r²SCAN+rVV10 on r²SCAN geometries predicts that the recoil ejection of SiF from the surface of Cl-terminated Si(111) (initially one Cl per surface Si) with 7.8 Cl atoms per nm² replaced by F (whole SiF group kicked along the outward surface normal, 3 Si–Si bonds to the surface, group's Si atom 1.61 Å below the topmost atom, 1.15 nm² cell, 0 K) (remark: the same calculation in r2SCAN missed its lab check on differences between elements' cohesive energies) has an unrelaxed binding energy of SiF (cost of removal as a neutral unit, all atoms fixed) of 6.26 eV.